DFT results

- unpassivated surface of amorphous InGaZnO4, etch step (*Br)(*O)2ZnBr → the surface without it + ZnBr2(g) (ZnBr2 leaving; once the site has reacted with 2 HBr), at the Zn that starts bonded to O at 1.92, O at 2.03, Br at 2.33 and Br at 2.63 Å, whose 1.92 Å bond breaks, whose 2.03 Å bond breaks, 1.16 nm² cell: r2SCAN+rVV10 (remark: one patch of a glass that a learned potential made; other bonds change too) zero-point correction to the reaction energy (to the separated products) -0.02 eV
- amorphous Si3N4 with 4.3 NH2 and 4.3 NH per nm², etch step (*N)2SiF2 + HF(g) + NH3(g) → (*N)SiF3 + *NH + NH3(g) (HF breaking the Si-N back bond, with NH3 as the proton's relay; once the site has reacted with 1 HF), at the Si that starts bonded to F at 1.59, F at 1.60, N at 1.71 and N at 1.73 Å, whose 1.71 Å bond breaks, 1.16 nm² cell: r2SCAN+rVV10 (remark: its edge-sharing tetrahedra may be unusually reactive; one patch of a glass that a learned potential made; one site of one small amorphous model; the surface is metastable, as it has a lower form) zero-point correction to the reaction energy (from the separated reactants to the separated products) 0.12 eV
- amorphous CaMgSi2O6, reaction Si-O + HF → Si-F + H-O of one molecule with one Si-O bond, at one 1.91 Å bond picked for a low product, with the attacked Si bonded to 5 O, and the leaving O to 2 Si and 1 Mg at angles of 93° and 138° to the bond: r2SCAN+rVV10 (remark: a learned potential made the glass; other bonds change too; the molecule splits at another bond first) zero-point correction to the reaction energy (from the free gas and the empty glass) 0.06 eV
- amorphous Na2Si2O5, reaction Si-O + HF → Si-F + H-O of one molecule with one Si-O bond, at one 1.57 Å bond picked for a low transition state, with the attacked Si bonded to 4 O, and the leaving O to 1 Si and 3 Na at angles of 94°, 99° and 127° to the bond: r2SCAN+rVV10 (remark: a learned potential made the glass; other bonds change too; the attacked bond doesn't fully break) zero-point correction to the reaction energy (from the free gas and the empty glass) 0.11 eV
- otherwise H-covered Si(110), reaction Br* + H* → HBr(g) (recombinative desorption) at two top atoms that face each other across a trough (Si-Br and Si-H), 1.25 nm² cell: r2SCAN+rVV10 zero-point correction to the reaction energy (to the separated products) -0.09 eV
- Si0.5Ge0.5(100)-(2×1) with one Cl per dimer atom, etch step (*Ge)2(*SiCl)GeCl → the surface without it + GeCl2(g) (GeCl2 leaving, with its neighbour's Cl), site Ge initially bonded to Cl (2.16 Å), Ge (2.44 Å), Ge (2.45 Å) and Si (2.47 Å), 1.22 nm² cell: r2SCAN+rVV10 (remark: for the first to leave a perfect terrace; one random arrangement of the alloy) zero-point correction to the reaction energy (to the separated products) -0.11 eV
- hydrogen-terminated germanium (110) with one Ge-H bond per top-layer atom, etch step (*Ge)(*GeH)GeI2 + HI(g) → (*Ge)GeI3 + *GeH2 (HI breaking the Ge-Ge chain bond; once the site has reacted with 1 HI), 1.36 nm² surface cell: r2SCAN+rVV10 (remark: other bonds change too) zero-point correction to the reaction energy (from the separated reactants to the product) 0.06 eV
- LiF(100) slab, ligand transfer F* + SiBr(CH3)3 → Br* + SiF(CH3)3, which hands Br to a top Li atom (originally bonded to 5 F), 1.18 nm² surface cell: r2SCAN+rVV10 (remark: the product has a lower form) zero-point correction to the reaction energy (from the separated reactants to the separated products) 0.05 eV
- NiCl2(10-14) slab, ligand transfer Cl* + Hdmae → dmae* + HCl (dmae = 2-dimethylaminoethoxide), which hands dmae to a top Ni atom (originally bonded to 5 Cl), 1.44 nm² surface cell: r2SCAN+rVV10 (remark: the product has a lower form) zero-point correction to the reaction energy (from the separated reactants to the separated products) -0.15 eV
- GaF3(01-12) at its fivefold site, ligand transfer F* + HBr → Br* + HF, which hands Br to a top Ga atom (originally bonded to 5 F), 2.01 nm² cell: r2SCAN+rVV10 zero-point correction to the reaction energy (from the separated reactants to the separated products) 0.05 eV
- TiN(111), Ti-terminated, no adsorbates, etch step ClF3(g) → Cl (on 3 Ti) + 3 F (each on 3 Ti) (ClF3 breaking its Cl-F bond), 0.93 nm² surface cell: r2SCAN+rVV10 (remark: its electronic state is in doubt; r2SCAN+rVV10's magnetism here may be an artefact) zero-point correction to the reaction energy (from the separated reactants to the product) 0.02 eV
- otherwise adsorbate-free InN(10-10) surface, reaction GaCl2* → GaCl* + Cl* (decomposition of an adsorbed fragment; the group's Cl moves to a surface In atom that is three or more bonds from its site, and its Ga atom bonds to a surface N atom that is two bonds from its site) at two bonded surface atoms (In-H and N-GaCl2), 1.61 nm² surface cell: r2SCAN+rVV10 (remark: the initial surface has a lower form; the surface rearranged as it relaxed) zero-point correction to the reaction energy -0.01 eV
- La2O3 (amorphous), reaction La-O + HCl → La-Cl + H-O of one molecule with one La-O bond, one bond chosen for a low-lying TS, d(La–O) = 2.33 Å, ∠La–O–La = 104° and 141° from this bond, 5 O on the attacked La, 3 La on the leaving O: r2SCAN+rVV10 (remark: a learned potential made the glass; other bonds change too; the molecule falls apart with no barrier; the attacked bond doesn't fully break) zero-point correction to the reaction energy (from the free gas and the empty glass) 0.15 eV
- borophosphosilicate glass with a 3:2:14 molar ratio of boron to phosphorus to silicon (model composition Si28B6P4O75), reaction B-O + H2S → B-SH + H-O of one molecule with one B-O bond, for cleavage of one 1.36 Å bond chosen for its low final-state energy, with attack on B bound to 3 O and the leaving O bridging 1 B and 1 Si at 149°: r2SCAN+rVV10 (remark: the glass is a bond-switching model; other bonds change too) zero-point correction to the reaction energy (from the free gas and the empty glass) 0.15 eV
- pristine Ta(110) surface, reaction WCl5 → WCl4* + Cl* (dissociative adsorption), 1.23 nm² surface cell: r2SCAN+rVV10 (remark: other bonds change too) zero-point correction to the reaction energy (from the separated reactants to the product) 0.03 eV
- Al0.5Ga0.5N(0001) with H covering the rest of the surface, reaction NH2* + H* → NH3(g) (recombinative desorption) at two neighbouring top atoms (Ga-NH2 and Ga-H), three-quarter H coverage of the outermost atoms, 1.02 nm² cell: r2SCAN+rVV10 (remark: one random arrangement of the alloy; the initial surface has a lower form; the surface rearranged as it relaxed) zero-point correction to the reaction energy (to the separated products) -0.03 eV